HSE06 hybrid DFT predicts that Sr on Al's site in wurtzite AlN (space group P63mc) (charge +2, spin 3/2, about Cs symmetry, nucleus: N with 4 Al at 1.87 to 1.89 Å, 2.78 Å from the atom with the most spin) (remark: the ground state is unsure) has a principal ¹⁴N hyperfine value (smallest in size) of 0.00 MHz, a principal ¹⁴N hyperfine value (middle in size) of -0.01 MHz, a principal ¹⁴N hyperfine value (largest in size) of 4.08 MHz and a core-polarization part of the isotropic ¹⁴N hyperfine coupling of -1.30 MHz.
HSE06 hybrid DFT predicts that the complex formed by a S substitutional on N and a Ga monovacancy in gallium nitride (charge +1, spin 3/2, about C3v symmetry, nucleus: N with 4 Ga at 1.94 to 1.96 Å, 2.98 Å from the atom with the most spin, mean of 6 alike) (remark: the ground state is unsure) has a principal ¹⁴N hyperfine value (smallest in size) of 0.66 MHz, a principal ¹⁴N hyperfine value (middle in size) of 0.66 MHz, a principal ¹⁴N hyperfine value (largest in size) of 2.75 MHz and a core-polarization part of the isotropic ¹⁴N hyperfine coupling of -0.65 MHz.
HSE06 hybrid DFT predicts that the complex formed by an Al substitutional on B and antisite N on the B sublattice in h-boron nitride (at the measured lattice, charge +1, spin 1/2, about C1 symmetry, nucleus: N with 3 N at 1.34 to 1.40 Å, part of the defect and with the most spin) has a principal ¹⁴N hyperfine value (smallest in size) of 12.1 MHz, a principal ¹⁴N hyperfine value (middle in size) of 12.3 MHz, a principal ¹⁴N hyperfine value (largest in size) of 107 MHz and a core-polarization part of the isotropic ¹⁴N hyperfine coupling of -32.6 MHz.